Calculated properties

Crystal  Case  Theory  Remark  Result
Mo((CH3)3CN)(N(CH3)2) adsorbed on Mo(111)  -  optB88-vdW//rev-vdW-DF2  the same calculation in rev-vdW-DF2 missed its lab check  formation energy ΔE_f with respect to solid molybdenum and gaseous CH4, NH3 and H2 1.31 eV
CH2C(O)O* on Ru(10-11)  -  RPBE//rev-vdW-DF2  the same calculation in rev-vdW-DF2 missed its lab check  formation energy taking CH4(g), H2O(g) and H2(g) as reference states 2.83 eV
amorphous InGaZnO4 with one O atom replaced by F  at an O site originally bonded to Ga at 1.84 Å, Ga at 1.88 Å, Zn at 2.03 Å, Fermi level at the conduction band minimum, against ½F2 and ½O2  HISS  a learned potential made the glass; not checked against measurements; one site in one model; includes a lasting rearrangement of the glass  formation energy of the defect in the -1 charge state 1.82 eV